Within transition-state theory on optB88-vdW//r2SCAN+rVV10, tetrakis(dimethylamido)hafnium adsorbed on a full inhibitor layer of butanethiol (bound by BuSH → C4H9S* + H*; 2.5 per nm²), less one molecule per cell, on clean TiC (100) facet (1.21 nm² cell, gas at 10 Pa) (remark: not checked against measurements; crowded by its periodic images; with estimated vibrations) is found to have a log10 θ_eq of the intact molecule at 250 °C, neglecting reactions of 0.0.
Within transition-state theory on rev-vdW-DF2//r2SCAN+rVV10, the reaction Ru(EtCp)(NC4H4) → C11H12NRu* + H* (by C-H scission, on the surface's metal atoms; Ru(EtCp)(NC4H4) = (ethylcyclopentadienyl)(pyrrolyl)ruthenium) at a full inhibitor layer of acetic acid (bound by AcOH → C2H3O2* + ½ H2; 5.6 per nm²), less one molecule per cell, on clean TiN (100) facet (1.78 nm² cell, gas at 10 Pa) (remark: not checked against measurements; assumes that the H is carried off; from a constrained structure, not a true saddle; its electronic state is in doubt; other bonds change too; with estimated vibrations) is found to have a log10(r_net / s⁻¹) per site at 150 °C, competing reactions neglected of -8.2, a log10(r_net / s⁻¹) per site at 250 °C, competing reactions neglected of -6.6 and a log10(r_net / s⁻¹) per site at 350 °C, competing reactions neglected of -5.7.
Within optB88-vdW//r2SCAN+rVV10, the reaction [C4H9S]* + ZrCp(NMe2)3 → NMe2* + [C4H9S]Zr(C5H5)(NMe2)2 (ZrCp(NMe2)3 = (cyclopentadienyl)tris(dimethylamido)zirconium) at a full inhibitor layer of butanethiol (bound by BuSH → C4H9S* + ½ H2; 6.1 per nm²) on bare W(110) slab (1.48 nm² cell) (remark: not checked against measurements; an inhibitor lifts off the surface, over an unknown barrier; from a constrained structure, not a true saddle) is found to have an E_TS − E(separated reactants) of 8.00 eV and an E_TS − E_IS, with the adsorbed state as initial state (IS) of 8.69 eV.
Within transition-state theory on r2SCAN+rVV10, the reaction MoCl5 → MoCl4* + Cl* at a full inhibitor layer of butanethiol (bound by BuSH → C4H9S* + ½ H2; 5.4 per nm²), less one molecule per cell, on bare Pt(111) slab (1.67 nm² cell, gas at 10 Pa) (remark: not checked against measurements; from a constrained structure, not a true saddle; the inhibitors move aside, over an unknown barrier; the product can fall back, so it assumes a further step that takes 1 s; with estimated vibrations) is found to have a log10(r_net / s⁻¹) per site at 250 °C, competing reactions neglected of -0.4, a log10(r_net / s⁻¹) per site at 400 °C, competing reactions neglected of -1.9 and a log10(r_net / s⁻¹) per site at 550 °C, competing reactions neglected of -4.0.
Within r2SCAN+rVV10, H2 adsorbed on a full inhibitor layer of pyridine (bound by pyridine → C5H4N* + ½ H2; 5.2 per nm²) on bare cubic TaN(100), distorted (1.54 nm² cell) (remark: its electronic state is in doubt; the ideal slab's distortion is peculiar to this cell) is found to have an adsorption-induced change in cell dipole moment, positive with the positive end outward of 0.00 e Å, a ΔΦ of 0.00 eV and a zero-point vibrational energy correction to E_ads of 0.04 eV.
The reaction O-[C2H6ClSi]* + HfCl4 → O-HfCl3* + [C2H6ClSi]Cl at a full inhibitor layer of dichlorodimethylsilane (bound by SiMe2Cl2 + H* → SiC2H6Cl* + HCl; 3.3 per nm²) on amorphous HfO2 with 6.7 OH per 100 Å² of surface (1.19 nm² cell) was studied in HSE06-D3(BJ)//r2SCAN+rVV10 (remark: not checked against measurements; one patch of a glass that a learned potential made), where its reaction energy from the separated reactants to the adsorbed products equals -0.20 eV and its ΔE_r for non-interacting reactants going to non-interacting products equals 0.46 eV.
Mo(CO)6 adsorbed on a full inhibitor layer of octylphosphonic acid (bound by OctPO3H2 + NH2* → PC8H18O3* + NH3; 4.3 per nm²), less one molecule per cell, on amorphous Si3N4 with 4.3×10¹⁴ cm⁻² NH2 and 4.3×10¹⁴ cm⁻² NH (1.16 nm² cell) was studied in rev-vdW-DF2//r2SCAN+rVV10 (remark: not checked against measurements; one patch of a glass that a learned potential made; the reference layer relaxed to a lower form; the slab has a lower form), where its non-dissociative adsorption energy (negative if bound) equals -0.43 eV.
The reaction MoH(C5H5)2* + H2 → MoH2(C5H5)2* + H* (with that H on an atom that held the fragment, and then MoC10H12 leaves to the gas) on Cp2MoH2-exposed amorphous Ta2O5 (4.7 OH·nm⁻²) carrying O-MoH(C5H5)2* from reaction with O-H*, with H2 released (1.27 nm² cell, gas at 10 Pa) was studied in transition-state theory on rev-vdW-DF2//r2SCAN+rVV10 (remark: not checked against measurements; a lower path may exist; one patch of a glass that a learned potential made; the precursor's own reaction is doubtful; the slab has a lower form), where its E_a(from adsorbed state, 250 °C) in the Arrhenius rate law equals 1.15 eV, its log10(k/s⁻¹) from the adsorbed state at 250 °C equals 0.6, its log10 of the rate constant of the reverse reaction in s⁻¹ at 250 °C equals 2.2 and its log10 of the fraction of impinging molecules that react at 250 °C equals -12.6.
Tricarbonyl(trimethylenemethane)ruthenium adsorbed on a full inhibitor layer of octylphosphonic acid (bound by OctPO3H2 → PC8H18O3* + ½ H2; 5.7 per nm²), less one molecule per cell, on bare Ru(0001) slab (1.57 nm² cell) was studied in transition-state theory on optB88-vdW//r2SCAN+rVV10 (remark: not checked against measurements; the reference layer relaxed to a lower form; with estimated vibrations), where its Arrhenius E_a for molecular desorption at 250 °C equals 0.73 eV, its log10 of the molecular desorption rate constant in s⁻¹ at 150 °C equals 8.9, its log10 of the molecular desorption rate constant in s⁻¹ at 250 °C equals 10.6 and its log10 of the molecular desorption rate constant in s⁻¹ at 350 °C equals 11.7.
Within rev-vdW-DF2//r2SCAN+rVV10, an inhibitor layer of butanethiol (bound by BuSH + OH* → C4H9S* + H2O) on GaN(0001) with 0.75 ML OH + 0.25 ML H2O on the surface Ga atoms (1.05 nm² cell) (remark: r2SCAN+rVV10 missed its lab check on layers' densities and losses; the slab has a lower form; this layer may not form) is found to have an incremental reaction energy per molecule from 0 to 1 molecules per nm² of -0.26 eV.
Within r2SCAN+rVV10, H2O adsorbed on a full inhibitor layer of 3-hexyne (bound by hexyne + H* → C6H11*; 2.7 per nm²) on amorphous MoO3 slab with a surface OH density of 4.1 per nm², modeling the native oxide on molybdenum (1.46 nm² cell) (remark: this method missed its lab check on layers' densities and losses; one patch of a glass that a learned potential made) is found to have a non-dissociative adsorption energy (negative if bound) of -0.97 eV.
Bis(ethylcyclopentadienyl)ruthenium adsorbed on a full inhibitor layer of aniline (bound by aniline → C6H6N* + H*; 1.4 per nm²) on dried amorphous SiO2, with strained, exposed Si and 1.4 free OH per nm² (1.45 nm² cell) was studied in transition-state theory on rev-vdW-DF2//r2SCAN+rVV10 (remark: not checked against measurements; one patch of a glass that a learned potential made; the slab has a lower form; with estimated vibrations), where its Arrhenius E_a for molecular desorption at 250 °C equals 0.74 eV, its log10 of the molecular desorption rate constant in s⁻¹ at 150 °C equals 9.4, its log10 of the molecular desorption rate constant in s⁻¹ at 250 °C equals 11.1 and its log10 of the molecular desorption rate constant in s⁻¹ at 350 °C equals 12.2.